crystal  space group  system  functional  remark  result
intermetallic LaIrAl  -  film with its surfaces parallel to the (010) planes, ca. 8 Å thick, in the ordered crystal's own setting  vdW-DF-cx  -  average DOS within approximately ±0.2 eV of the Fermi level 0.678 states/eV per atom
cesium thallium gallium oxide Cs3TlGa2O6  C2/m  -  HSE06  -  volume 15.7 Å³ per atom
Sr4Mg3Al  P4/mmm  (110) surface, 14.3 Å film  HSE06  -  average DOS within approximately ±0.2 eV of the Fermi level 0.699 states/eV per atom
intermetallic Nb2Co3Cu  R-3m  -  r²SCAN  -  average DOS within approximately ±0.4 eV of the Fermi level 1.326 states/eV per atom
intermetallic Au2In3  P-3m1  gold-site silver, with 25% silver  r²SCAN  -  a 4.600 Å; lattice parameter c 6.331 Å; average distance from the dopant site to its 11 nearest neighbors 3.141 Å; relative change in mean atomic volume -0.181 %
intermetallic Ti2Pt3Cu3  R32  (10-10) slab, 8.1 Å thick layer  PBEsol  -  specific surface energy 2.11 J m⁻²
gold cobalt sulfide AuCoS2  P2/c  neutral gold-on-sulfur antisite, supercell size: 32 atoms  SCAN+rVV10  -  computed largest E_g near the Fermi energy 0.449 eV; computed energy of the lowest unoccupied state relative to the highest occupied state 0.000 eV
As4Cd2SiSn  I-4  (100) slab, 12.0 Å thick layer  HSE06  -  avg. NN distance r_NN 2.479 Å; geometric slab thickness excluding atomic radii 12.00 Å; minimum interatomic distance 2.348 Å
hafnium zirconium tantalum selenide HfZrTa2Se8  Cm  selenium-site bromine (site 6 of 8), sublattice concentration 1/16  rVV10  -  average DOS within approximately ±0.4 eV of the Fermi level 0.423 states/eV per atom
Pd3AsSe  C2/m  (001) surface, 12.8 Å film  HSE06  -  average DOS within approximately ±0.2 eV of the Fermi level 0.466 states/eV per atom
strontium iron oxide Sr2FeO3  Immm  neutral iron vacancy, supercell size: 30 atoms  r²SCAN  -  mean outward NN displacement Δr around the defect 0.251 Å; maximum host-atom displacement 0.289 Å
intermetallic Ti5Ta2Nb  Fmm2  neutral titanium vacancy (site 1 of 3), vs. pure elements, 32 atoms/cell  HSE06  doubtful: it includes the strain energy of another functional's geometry  E_form 2.56 eV